* ordered Nb0.5Ta0.5C [R-3m]: r2SCAN+SOC density of states within about 0.2 eV of the Fermi level 0.330 states/eV per atom, mean Fermi velocity 7.631 10⁵ m/s
* alpha-PbO [P4/nmm], -0.8% uniaxial strain along [100]: DFT-LDA lowest optical phonon at the zone centre (negative if imaginary) 90.79 cm⁻¹